Calculated properties

DFT-HSE06 run on cubic ZnS, Cu_Zn (remark: further charges may be stable) finished: transition level above valence band (0/-1) = 1.07 eV, transition level below conduction band (0/-1) = 2.31 eV; vs lab value: ZnS (zinc blende, F-43m): defect level above the valence band 1.2 eV (for Cu, acceptor)
r²SCAN with HSE06 band edges run on aragonite CaCO3, Cu_i (remark: further charges may be stable) finished: transition level above valence band (+2/+1) = 1.38 eV, transition level below conduction band (+2/+1) = 4.83 eV, transition level above valence band (+1/-1) = 5.29 eV, transition level below conduction band (+1/-1) = 0.92 eV
r²SCAN with HSE06 band edges run on α-Si3N4, Sc_Si, Wyck. 6c, x/a = 0.08, y/b = 0.51, z/c = 0 (remark: further charges may be stable) finished: transition level above valence band (+1/-1) = 0.89 eV, transition level below conduction band (+1/-1) = 5.24 eV
r²SCAN with HSE06 band edges run on K2LiAlH6 [R-3m], Dy on Li's site (remark: 4f levels left out) finished: transition level above valence band (+2/+1) = 2.15 eV, transition level below conduction band (+2/+1) = 1.54 eV, transition level above valence band (+1/0) = 2.93 eV, transition level below conduction band (+1/0) = 0.75 eV
DFT-HSE06 run on InAl4Sb5 [Imm2], Si on Al's site, site 4d at 0 0.4 1.0 finished: transition level above valence band (+1/0) = 1.40 eV, transition level below conduction band (+1/0) = 0.20 eV, transition level above valence band (0/-1) = 1.41 eV, transition level below conduction band (0/-1) = 0.19 eV
DFT-HSE06 run on MgCd3Te4 (magnesium cadmium telluride) [P-43m, no. 215], V_Mg (remark: further charges may be stable) finished: transition level above valence band (+2/0) = 0.42 eV, transition level below conduction band (+2/0) = 1.58 eV, transition level above valence band (0/-2) = 0.71 eV, transition level below conduction band (0/-2) = 1.29 eV
DD-RSH-CAM run on ZnBe2Se3 [Cc], Zn on Se's site, site 4a at 0.1 0.42 0.37 (remark: further charges may be stable) finished: transition level above valence band (+2/+1) = 1.89 eV, transition level below conduction band (+2/+1) = 2.09 eV, transition level above valence band (+1/0) = 2.43 eV, transition level below conduction band (+1/0) = 1.55 eV, transition level above valence band (0/-1) = 2.90 eV, transition level below conduction band (0/-1) = 1.07 eV
DD-RSH-CAM run on ZnP4 (zinc phosphide) [P4_12_12, no. 92], Si_P, 8b position, fractional coordinates 0.07, 0.68, 0.8 finished: transition level above valence band (0/-1) = 0.01 eV, transition level below conduction band (0/-1) = 1.49 eV